{"formula": "antiperovskite Y3TlC", "sg": "Pm-3m", "case": "r2SCAN structure", "xc": "PBEsol + Boltzmann transport with a constant relaxation time", "remark": "the same calculation in r2SCAN missed its lab check on Hall coefficients for a constant mean free path; its Fermi surface is small, so slight doping could change this greatly", "295 K ordinary Hall coeff. (low field, − for electrons, + for holes) [×10⁻¹⁰ m³/C]": -468}
{"formula": "Si-Si scission by F⁻(aq) (Si model cluster: SiHF2-SiH3)", "case": "3 additional explicit water molecules, 1 M etchant, associative mechanism", "xc": "ωB97M-V/SMD//B3LYP-D4", "remark": "this method missed its lab check", "largest free energy barrier at 25 °C measured from the reactants or any preceding minimum [kJ/mol]": 65.7, "log10 of the reaction rate per bond in 1/s from the Eyring equation at 25 °C with 1 M etchant": 1.3, "log_10 of the per-bond second-order Eyring rate constant (M⁻¹ s⁻¹) at 25 °C in the dilute limit": 3.8}
{"formula": "zinc blende Ge0.5Si0.5", "case": "B interstitial (B_i), ordered structure, +1 charge state, electron-phonon scattering neglected", "xc": "PBEsol (partly with r²SCAN force constants) + T-matrix and Boltzmann transport", "remark": "the same calculation in r2SCAN missed its lab check on dopants that give free carriers; from a small supercell, whose images affect the defect strongly; the real, disordered material conducts heat much less well", "critical defect concentration for a 10% drop in κ_L at 300 K [cm⁻³]": 1.3e+19, "critical defect concentration for a 50% drop in κ_L at 300 K [cm⁻³]": 2.6e+20}
{"formula": "cubic RuSi", "sg": "Pm-3m, #221", "case": "interstitial Ru (Ru_i)", "xc": "RPBE + defect scattering theory", "remark": "not checked against measurements; a host atom left its site as it relaxed", "specific residual resistivity (dilute limit) [μΩ cm per at.%]": 38.4}
{"formula": "gas-phase reaction AlCl3(py) → AlCl3 + pyridine", "case": "py: pyridine", "xc": "ωB97M-V//PBE0-D3(BJ)", "remark": "this method missed its lab check", "bond dissociation enthalpy (BDE) at 298 K [kJ/mol]": 170.2, "Gibbs free energy of reaction at 298 K and 1 bar [kJ/mol]": 124, "Gibbs free energy of reaction at 500 K and 1 bar [kJ/mol]": 90, "Gibbs free energy of reaction at 700 K and 1 bar [kJ/mol]": 57}
{"formula": "HEtCp molecule adsorbed on the (0001) surface of ruthenium", "case": "EtCpH: 1-ethylcyclopentadiene", "xc": "optB88-vdW//rev-vdW-DF2", "remark": "the same calculation in rev-vdW-DF2 missed its lab check", "adsorption energy E_ads (negative = bound) [eV]": -2.32, "formation energy w.r.t. CH4(g) + H2(g) [eV]": 4.76}
{"formula": "clean Si(001)-2×1", "case": "band of the Ge-Si stretch of SiH2 bonded to Ge and Si (mixed with the rock of SiH2 bonded to Ge and Si; rock of SiH3 bonded to Si; 2 modes per cell) at the reacting site after the step Si2H6(g) → Si2H5* + H* (at neighbouring atoms of two dimers in one row (bare Si and bare Ge)), 2.4 nm² cell", "xc": "r²SCAN+rVV10", "remark": "the product may have lower forms", "average length of the bonds undergoing the stretching vibration [Å]": 2.375, "longitudinal interatomic force constant (Cartesian IFC) of the bond [eV/Å²]": 8.3, "contrib. of named motion to band [%]": 36}
{"formula": "a single Mo adatom on W(110) with Sn in a quarter of its top layer", "xc": "r²SCAN+rVV10", "remark": "the added element's arrangement is assumed", "distance to the closest W atom at the energetically most favorable site [Å]": 2.47, "vertical distance above the outermost atom of the clean surface, at the minimum-energy site [Å]": 1.23, "Bader charge in the ground-state adsorption site [e]": -0.08, "abs(μ_spin) on the adatom (Hirshfeld, lowest site) [μB]": 0.00}
{"formula": "thermal IrSi ALD on IrSi(011) (Si termination, b < a < c) with Ir(CH2CHCH2)3 as the precursor and SiCl4 followed by H2 as co-reactants", "case": "doses: 10 Pa for 2 s then 100 Pa for 10 s then 100 Pa for 10 s, with 5 s purges", "xc": "a mean-field microkinetic model on r²SCAN+rVV10//rev-vdW-DF2 (worse than guessing on published processes)", "remark": "this model missed its lab check; growth from the precursor alone may be false; the model has no sink for the precursor's carbon, so any that stays limits growth; no growth of IrSi; that may be false, as this functional puts deposition too far uphill", "net GPC (Ir, 200 °C) [atoms/nm²]": 0.00, "net GPC (Si, 200 °C) [atoms/nm²]": 0.00}
{"formula": "beta-Ga2O3", "case": "C–Mg complex (CO–MgGa), global-minimum configuration found for each charge state", "xc": "DD-r²SCAN", "remark": "the pair may not be bound; the supercell may bias an open shell's anisotropy; not checked against measurements", "strain derivative of the defect formation energy, dE_f/dε, for biaxial tension in the (001) plane, q = -2, E_F at the VBM [meV/%]": -249, "strain derivative of the defect formation energy under uniaxial tension along [100], charge state -2, Fermi level at the VBM [meV/%]": -73}
{"formula": "an adatom of Se on free-standing monolayer 1T-ZrSe2", "xc": "dielectric-dependent range-separated hybrid r²SCAN", "most stable charge state for E_F at midgap [e]": 0.00, "highest thermodynamically stable charge state [e]": 2, "minimum stable charge state [e]": -2}
{"formula": "amorphous In-Ga-Zn oxide (In:Ga:Zn = 3:1:2)", "case": "O atom (bonded to 3 Ga; 2.70 Å from the defect) at an O vacancy holding one H (charge -1; as H on metal; the missing O was bonded to 2 In and 1 Ga; nearest metals Ga at 1.8 Å, In at 2.2 Å, In at 2.4 Å, Ga at 3.4 Å and Zn at 3.5 Å)", "xc": "LAK on r²SCAN geometries", "remark": "such values missed their lab check; a learned potential made the glass; it may ionize in a larger cell; metals trap two of the electrons, and in HSE06 such forms are almost never as stable as charge +1", "electric quadrupole coupling constant C_Q of the O-17 nucleus [MHz]": 5.40}
{"formula": "gaseous In(OH)", "case": "name: hydroxoindium", "xc": "ωB97X-D3(BJ)", "Hirshfeld partial charge on indium [e]": 0.36, "sum of Hirshfeld atomic charges over the OH ligand [e]": -0.36}
{"formula": "cubic Al3Sc", "sg": "Pm-3m, #221", "case": "randomly distributed H interstitials, c = 12.0/100 per lattice site, initialized at the position found in a DFT site search, static ions, averaged over current directions", "xc": "r²SCAN + Kubo-Greenwood on PBEsol geometries", "remark": "not checked against measurements; the interstitials may not be on their most stable site; another site could change it twofold or more", "ρ_res [μΩ cm]": 22.2, "ratio of residual resistivity ρ_0 to defect content [μΩ cm per % of sites]": 1.8}
{"formula": "orthorhombic Sc9Ni5Ge8", "sg": "Immm, #71", "case": "r2SCAN-optimized geometry with lattice parameters a < b < c", "xc": "r²SCAN + SOC", "⟨v_F⟩ [×10⁵ m/s]": 2.95}
{"formula": "beta-Si3N4", "sg": "P63/m", "case": "Zr on Si's site", "xc": "DFT-HSE06", "remark": "a further charge may be stable; the carriers may be the host's own; a charge may not be stable", "lowest thermodynamically stable charge state [e]": -4}